formula  space group  system  method  defect formation energy [eV]
Sc₄PdZnAl₂  R3̄m, No. 166  neutral scandium on the zinc site, 32-atom cell, μ_i = μ_i(pure element)  PET-MAD-S 1.6 (machine-learned potential)  1.21